First-principles data

Al(CH3CH(CH2)CH3)2(hfac) adsorbed on Al/Cu-terminated η2-CuAl(001) (axes b < c < a) (hfac: hexafluoroacetylacetonate) was studied in rev-vdW-DF2, where its longest C-F bond length within the adsorbate equals 1.37 Å.